HSE06 hybrid DFT predicts that a Sn-for-C substitution in zinc-blende SiC (remark: a charge may not be stable) has a most positive thermodynamically stable charge state of 3 e.
HSE06 hybrid DFT predicts that a Cr-for-Sc substitution in monoclinic ScAl7N8 in Cm (ordered phase of the alloy) (remark: this method missed its lab check) has a most positive thermodynamically stable charge state of 2 e.
r2SCAN with HSE06 band edges gives a C interstitial defect in tetragonal ZrO2 (remark: a further charge may be stable; a lower state may be missing) a most positive thermodynamically stable charge state of 4 e and a lower end of the stable charge-state range of 0.00 e.
HSE06 hybrid DFT predicts that a Mg interstitial defect in 2H-WS2 in P63/mmc (remark: a further charge may be stable; a lower state may be missing; this method missed its lab check) has a most positive thermodynamically stable charge state of 2 e and a lower end of the stable charge-state range of 0.00 e.